crystal	space group	theory	result
monoclinic BaFeCrF7	No. 5	DFT (r2SCAN)	average volume per atom 13.2 Å3/atom
rhombohedral LiCrVF6	No. 146	DFT (PBE)	average volume per atom 12.0 Å3/atom
orthorhombic GdCrO3	-	PBE+U	net magnetic moment μ 0.80 Bohr magnetons per atom
orthorhombic Ba2ZnP2	No. 72	rev-vdW-DF2	crystallographic density D_x 4.74 g/cc; formation energy with respect to competing phases -41 meV per atom
cubic KTaCl6	No. 216	DFT (r2SCAN)	crystallographic density D_x 2.92 g/cc; formation energy with respect to competing phases 6 meV per atom; cohesive energy of the solid 3.87 eV atom⁻¹
rhombohedral NaOCN	No. 160	DFT (PBE)	shear modulus 7.8 GPa; Young's modulus of elasticity 21 GPa
Sr2Re6S11	R-3c	HSE06 under pressure (with r²SCAN's cells and pressures)	change in the lowest direct HSE06 energy gap per unit volumetric strain 3.29 eV
NaLaRu2O6	R32	DFT (r2SCAN)	E_form -1.93 eV atom⁻¹
triclinic Lu4Ta2O11	No. 2	DFT (PBE)	average volume per atom 12.6 Å3/atom
orthorhombic Cs2AgBi	No. 67	HSEsol	average volume per atom 43.8 Å3/atom
rhombohedral MnAg10O2	No. 166	DFT (r2SCAN)	crystallographic density D_x 9.48 g/cc; formation energy with respect to competing phases 25 meV per atom; cohesive energy of the solid 3.33 eV atom⁻¹; DOS at E_F 0.30 per eV per atom
orthorhombic NbFeP	No. 62	DFT (PBE)	E_form -0.92 eV atom⁻¹
tetragonal Cs2HgF4	No. 139	DFT (r2SCAN)	average volume per atom 22.4 Å3/atom
UPdGa5	P4/mmm	DFT (r2SCAN)	E_form -0.46 eV atom⁻¹
monoclinic Zn2SiS4	No. 7	DFT (PBE)	net magnetic moment μ 0.00 Bohr magnetons per atom
IrSeI	F-43m	r²SCAN, on the structure from r²SCAN+D4, of the electrons alone	index of refraction computed with r²SCAN 2.999; r2SCAN birefringence 0.000